Calculated properties

[DFT-r2SCAN] CsLuTe3O8 [R-3]: electric field gradient (EFG) V_zz at cesium nuclei = -8.97 ×10²¹ V/m², Cs quadrupolar asymmetry parameter η_Q = 0.00, absolute value of the nuclear quadrupole coupling constant of cesium = 0.744 MHz, highest-frequency Cs NQR line = 0.159 MHz, electric field gradient (EFG) V_zz at tellurium nuclei = -50.3 ×10²¹ V/m², Te quadrupolar asymmetry parameter η_Q = 0.66